Simulation summary

MgHgTe2 (P3m1), at 1 GPa by HSEsol => calculated min. direct gap 0.978 eV
AgC₂N₃ (silver dicyanamide) (Pnma), -2% [001] uniaxial strain by GW (G0W0@PBE) => calculated min. direct gap 5.561 eV
Ag₂PtF₆ (silver platinum fluoride) (R-3), [1-100]–[0001] shear strain: +1.5% by DD-r2SCANH => calculated min. direct gap 6.228 eV
ordered Na₀.₈K₀.₂I (Immm) by LDA => calculated min. direct gap 3.251 eV
RbLaPbF6 (P3) by r2SCANh => calculated min. direct gap 6.503 eV
LaYCu₂O₄ (lanthanum yttrium copper oxide) (P-3m1) by HSE06 => calculated min. direct gap 3.992 eV
SnSi₅C₆ (P3m1) by rSCAN => calculated min. direct gap 2.845 eV
In₂C₃N₆ (C2/m), +3% strain along [100], no Poisson relaxation by HLE17 => calculated min. direct gap 1.730 eV
Ag₂HgO₄ (silver mercury oxide) (I4₁/a) by HISS => calculated min. direct gap 2.436 eV
intermetallic ZrPdSn (F-43m) by MS1 => calculated min. direct gap 1.231 eV
LiCd₂GaTe₄ (lithium cadmium gallium telluride) (I-42m) by optB88-vdW => calculated min. direct gap 1.087 eV
RbScTe₂ (rubidium scandium telluride) (P6₃/mmc) by HSE06 => calculated min. direct gap 2.308 eV
In2Se2BrI (Cm), on the lattice of In2Te2BrI by LDA => calculated min. direct gap 0.974 eV
MgTlF₃ (magnesium thallium fluoride) (Pm-3m), pressurized to 8 GPa by PBEsol => calculated min. direct gap 3.975 eV
ZrTiS4 (P-3m1), -2.25% biaxial strain in the (0001) plane, other dimensions held by HSE06+D3(BJ) => calculated min. direct gap 1.272 eV
NaLi2BrI2 (I4/mmm), at 4 GPa by PBEsol => calculated min. direct gap 4.474 eV
BaSrHf₃S₈ (barium strontium hafnium sulfide) (Cm) by PBEsol => calculated min. direct gap 1.662 eV
KAlTe2 (C2) by DSH => calculated min. direct gap 3.929 eV
MgCdIn4O8 (F-43m) by PBEsol => calculated min. direct gap 1.473 eV
AgCuIn₂Te₄ (silver copper indium telluride) (I-4) by PBE0 => calculated min. direct gap 1.608 eV
ZnTiN₂ (zinc titanium nitride) (I-42d), fixed ZnHfN₂ cell by HSE06 => calculated min. direct gap 3.538 eV
4H-zinc sulfide (P6₃mc), +3.6% biaxial strain parallel to (0001) by HSE06 => calculated min. direct gap 3.129 eV; vs measured: unstrained ZnS (4H, P63mc): band gap 3.85 eV
ordered In₀.₄Ga₀.₂Al₀.₄N (Imm2) by PBEsol => calculated min. direct gap 1.118 eV
Cs2AgAs (Cmcm), +1.5% biaxial strain in the (001) plane by r²SCAN => calculated min. direct gap 1.343 eV